First-principles data

r²SCAN+SOC predicts that mercury on the gallium site (Hg_Ga) in Ga2P4Sr3 in C2/c (1 in 8) (remark: doubtful: it includes the strain energy of another functional's geometry) has a substitutional energy of 1.7 eV.
DFT-PBEsol gives Bi substituting for Mg in rock-salt MgSe in Fm-3m (1 in 16) a substitutional energy of 3.6 eV.